Q: What does optPBE-vdW give for TaMnIrAl [F-43m] (+1.5% uniaxial strain along [111])?
A: The E_strained − E_unstrained is 2.940 meV atom⁻¹ and the uniaxial normal stress (compression negative) is 4.366 GPa.